Calculated properties

When the (001) surface of RbHgSbSe3 (P21/c) (4.2 Å film) is calculated with HSE06, the E<sub>vac</sub> − E<sub>VBM</sub> is 5.13 eV. We ran AM05 on a (11-20)-oriented surface of GaBN<sub>2</sub> (#156) (film 4.3 angstroms in thickness) and found that its E<sub>vac</sub> − E<sub>VBM</sub> is 5.06 eV. We ran PBEsol on a (100)-oriented surface of AcHO<sub>2</sub> (#11) (film 17.3 angstroms in thickness) and found that its E<sub>vac</sub> − E<sub>VBM</sub> is 4.46 eV. We ran HSE06+D3 on a sheet of Pb2CdI6 (P-31m) (2 layers) and found that its E<sub>vac</sub> − E<sub>VBM</sub> is 6.82 eV. We ran PBEsol on the (010) surface of SmSeO3Cl (Pnma) (7.1 Å film) and found that its E<sub>vac</sub> − E<sub>VBM</sub> is 6.47 eV. When a (010)-oriented surface of gallium niobate (#30) (film 7.0 angstroms in thickness) is calculated with PBEsol, the E<sub>vac</sub> − E<sub>VBM</sub> is 8.80 eV. When a (010)-oriented surface of strontium indium arsenide Sr<sub>3</sub>In<sub>2</sub>As<sub>4</sub> (#12) (film 8.7 angstroms in thickness) is calculated with rev-vdW-DF2, the E<sub>vac</sub> − E<sub>VBM</sub> is 3.83 eV. We ran r2SCAN+rVV10 on a (110)-oriented surface of francium indium oxide FrInO<sub>2</sub> (#122) (film 15.7 angstroms in thickness) and found that its E<sub>vac</sub> − E<sub>VBM</sub> is 4.70 eV.